At the r2SCAN on HSE06 geometries level, the (Fe_i + B_Si) complex in diamond cubic silicon (charge +1, spin 2, about Cs symmetry, nucleus: Si with 1 B at 2.17 Å, 3 Si at 2.37 to 2.47 Å and 1 Fe at 2.54 Å, 2.54 Å from the atom with the most spin, mean of 2 alike) (remark: the isotropic part lacks core polarization) shows an isotropic hyperfine interaction with the ²⁹Si nucleus of -4.09 MHz and an axial component b of the ²⁹Si hyperfine tensor (A∥ = a + 2b) of -2.07 MHz.